Within r2SCAN+rVV10, Hg<sub>2</sub>Ag<sub>3</sub>Y<sub>3</sub> [P-62m, #189] is found to have a D<sub>calc</sub> of 8.80 g/cm3, a crystal binding energy relative to isolated atoms of 3.35 eV/atom and a density of states at the Fermi level of 0.77 per eV per atom.
tetragonal silver tetraiodomercurate was studied in r2SCAN+rVV10, where its D<sub>calc</sub> equals 6.03 g/cm3, its energy relative to competing phases equals 5 meV atom⁻¹ and its crystal binding energy relative to isolated atoms equals 2.13 eV/atom. In experiments on it, the density is 6.02 g/cm³.
PbI4 [R-3m] was studied in rev-vdW-DF2, where its D<sub>calc</sub> equals 4.92 g/cm3 and its energy relative to competing phases equals 98 meV atom⁻¹.
ZrHfI<sub>4</sub> [P2<sub>1</sub>/m, #11] was studied in r2SCAN+rVV10, where its D<sub>calc</sub> equals 6.77 g/cm3 and its crystal binding energy relative to isolated atoms equals 4.03 eV/atom.